formula  space group  case  functional  remark  highest zone-center phonon frequency [cm⁻¹]
TiRhPdAg  Pmmm  on the lattice of ZrRhPdAg  PET-MAD-S 1.6 (machine-learned potential)  without LO-TO splitting  196